First-principles data

Task: estimate the r2SCAN result for Al1 Hf6 Ni1 Sb1 [P-62c, #190].
Answer: energy released on reaction with solid magnesium 0.00 eV per Mg atom and relative mass increase Δm/m0 for the first Mg uptake step 0.0 %

Task: estimate the r2SCAN+rVV10 result for a P-6m2 WC(10-10)/F-43m GaSb(100) stack.
Answer: smallest cross-interface atomic separation 2.19 Å

Q: What does r2SCAN+rVV10 with HSE06 band edges give for Fm-3m CaF2(110) on R-3 CaSnO3(01-12)?
A: The VBM of CaF2 relative to CaSnO3 is -2.52 eV and the CBM of CaF2 relative to CaSnO3 is 2.17 eV.

Q: What does r2SCAN+rVV10 with HSE06 band edges give for Al(111)/rutile-type MgF2(101)?
A: The electron injection barrier is 2.53 eV.

Task: estimate the r2SCAN result for Al1 O3 Sc1 [P63/mmc, #194].
Answer: ρ_calc 3.85 g/cm³, formation energy with respect to competing phases 24 meV atom⁻¹ and cohesive energy per atom 6.79 eV atom⁻¹
When Al1 O3 Sc1 (perovskite, Pnma) is measured, the density is 4.28 g/cm³.

Q: What does r2SCAN+rVV10 with HSE06 band edges give for Fm-3m MgO(100) on I-42m Cu2ZnGeS4(110)?
A: The VBM of MgO relative to Cu2ZnGeS4 is -1.54 eV and the CBM of MgO relative to Cu2ZnGeS4 is 3.49 eV.

Task: estimate the r2SCAN+rVV10 result for a P63/mmc TaS2(0001)/Pbam Ru5Si3(100) stack.
Answer: work per unit area to separate the interface into two free surfaces 1.86 J m-2, smallest cross-interface atomic separation 2.19 Å and contact potential difference (CPD) 1.51 eV

Task: estimate the r2SCAN result for Er2 Ir1 Ru1(103) [P4/mmm, #123].
Answer: γ_surf 1.94 J m-2